{"compound": "Ag2ZnSiTe4", "space_group": "I-4", "method": "HSE06+D3", "volume [Å³ per atom]": 28.4}